tetragonal AlCu2GaTe4 [I-4, no. 82] by DFT-PBEsol → hole mass (harmonic mean over directions) 0.164 m_e
orthorhombic ordered CdSe0.5S0.5 [Pmn21, no. 31], +1% (001) biaxial strain by DFT-r2SCAN → hole mass (harmonic mean over directions) 0.296 m_e, energy relative to the unstrained cell 0.724 meV/atom, mean in-plane stress, positive in tension 0.430 GPa